Computed values

When rhombohedral Li$_{4}$Ti$_{5}$V$_{6}$S$_{24}$ (space group R-3) is calculated with DFT-r2SCAN, the density is 3.06 g/cm³, the energy above competing phases is 45 meV/atom, the cohesive energy is 4.56 eV/atom and the states at Fermi level is 0.38 per eV per atom.
When rhombohedral MgFeO$_{3}$ (space group R3) is calculated with r2SCAN+U, the largest atomic moment is 3.91 μB, the magnetisation is 0.94 T and the lead of parallel spins over the best other order is 6 meV per magnetic atom.
When tetragonal RbKSnI$_{6}$ (space group I-4) is calculated with r2SCAN+rVV10, the volume is 41.2 Å³ per atom.
When Ta$_{2}$Ni$_{3}$Si Laves phase is calculated with DFT-r2SCAN, the density is 12.21 g/cm³, the energy above competing phases is 19 meV/atom, the cohesive energy is 6.26 eV/atom and the states at Fermi level is 0.58 per eV per atom.